Computed values

According to SCAN, orthorhombic VWC2 in #25 (under biaxial strain of -4.5% in the (001) plane, other dimensions fixed) has a calculated band gap of 0.00 eV.